First-principles data

compound & symmetry & method & average distance from the Ga site to its 5 nearest neighbors [Å] \\
\hline
Au3BiGaSb & P2_1/m & DFT-PBEsol & 2.637 \\